compound	system	method	remark	result
OH-terminated α-cristobalite SiO₂(101) bearing 4.9 single Si–OH groups per square nanometer	surface O atom (bonded to Si, and to Zn of the adsorbate; 0.2 Å below the adsorbate-free surface's top heavy atom) beside the adsorbed product of the step O-ZnMe* + O3 → O-Zn(OOOMe)* (earlier: ZnMe2 binds at O-H and loses Me as CH4), θ = 0.61 nm⁻²	r2SCAN on r2SCAN+rVV10 geometries	the product may have lower forms	Bader charge of O (ground state) -1.46 e; Bader charge of O (with the core hole, counting its charge) -0.82 e
amorphous InGaZnO_x (In/Ga/Zn molar ratio 1/3/6)	Zn atom (with a share of the trapped electrons; neighbours O at 1.92, 2.01 and 2.16 Å; nearest metal Zn at 2.43 Å; 1.52 Å from the defect) at an O vacancy (charge 0; the missing O was bonded to 1 Ga and 3 Zn; nearest metals Zn at 1.5 Å, Ga at 2.2 Å, Zn at 2.4 Å, Zn at 2.6 Å and Ga at 3.1 Å)	DFT-r2SCAN	not checked against measurements; a learned potential made the glass; it may ionize in a larger cell; with the core hole its sign may differ	initial-state Zn 1s binding-energy shift (relative to its element's mean in the defect-free film) 0.68 eV; initial-state Zn 1s binding-energy shift (relative to the same atom without the defect) 0.64 eV